Compound, Space group, Theory, Excess of the least direct gap over the band gap by DD-r2SCANH [eV]
orthorhombic calcium hafnate, -, DD-r²SCANH with spin-orbit coupling, 0.00
K₃GaAs₂, No. 72, DD-r²SCANH with spin-orbit coupling, 0.03
HgAl₂O₄, No. 12, DD-r²SCANH with spin-orbit coupling, 0.02
Ruddlesden-Popper Ba₂ZrO₄, No. 139, DD-r²SCANH with spin-orbit coupling, 0.16
RhNbO₄, No. 113, DD-r²SCANH with spin-orbit coupling, 0.05
Ba₂CuO₂Cl, No. 160, DD-r²SCANH with spin-orbit coupling, 0.03
Ba2Ca(BO3)2, R-3m, DD-r²SCANH with spin-orbit coupling, 0.00
BeCN₂, No. 119, DD-r²SCANH, 0.50
ArCaCl₂, No. 166, DD-r²SCANH, 0.05
lutetium iodide (LuI₃), No. 148, DD-r²SCANH with spin-orbit coupling, 0.37
beta-lithium phosphate, No. 31, DD-r²SCANH, 0.13
magnesium hexafluorosilicate (MgSiF₆), No. 149, DD-r²SCANH, 0.18
Pb₂Th₅O₁₂, No. 139, DD-r²SCANH with spin-orbit coupling, 0.33
rubidium perchlorate (RbClO₄), No. 164, DD-r²SCANH with spin-orbit coupling, 0.04
rorisite (CaClF), P4/nmm, DD-r²SCANH, 0.00
Li2B2O3F2, P21, DD-r²SCANH, 0.60
Lu2SbO3Br3, C2/m, DD-r²SCANH with spin-orbit coupling, 0.58
lanarkite (monobasic lead sulfate), -, DD-r²SCANH with spin-orbit coupling, 0.19
BeSiO₃, No. 91, DD-r²SCANH, 0.00
Cs₂TiI₂Br₄, No. 139, DD-r²SCANH with spin-orbit coupling, 0.05
TlLaO2, R-3m, DD-r²SCANH with spin-orbit coupling, 0.00
cesium hexafluoroarsenate (CsAsF₆), No. 148, DD-r²SCANH with spin-orbit coupling, 0.15
Li₂SiS₃, No. 36, DD-r²SCANH, 0.23
smithsonite (zinc carbonate), -, DD-r²SCANH with spin-orbit coupling, 0.96
RbBi₂BrF₆, No. 12, DD-r²SCANH with spin-orbit coupling, 0.27
Sr3P4, Fdd2, DD-r²SCANH with spin-orbit coupling, 0.18
Tl₃TaS₄, No. 217, DD-r²SCANH with spin-orbit coupling, 0.23